Q: What does optB88-vdW//rev-vdW-DF2 give for the reaction (CH3)2NNH2* → N(CH3)2* + NH2* on Rh(111) precovered with 1.3 hfac per nm² (1.57 nm² cell, hfac: hexafluoroacetylacetonate) (remark: the same calculation in rev-vdW-DF2 missed its lab check on clean surfaces' barriers; the clean surface's cell may differ in width)?
A: The transition-state energy relative to that on the clean surface, both referenced to the gas phase is -0.33 eV.